First-principles data

Ti$_{2}$SiGe in C2/m, No. 12, (001) biaxial strain, ε = +1.2%
functional: DFT-PBE
density of states within about 0.2 eV of the Fermi energy: 0.544 states/eV per atom
E$_{strained}$ − E$_{unstrained}$: 2.284 meV atom⁻¹
avg. in-plane stress (+ = tension): 1.820 GPa

Hf$_{2}$ZrN$_{2}$ in R$\bar{3}$m, No. 166
functional: DFT-PBE
density of states within about 0.2 eV of the Fermi energy: 0.370 states/eV per atom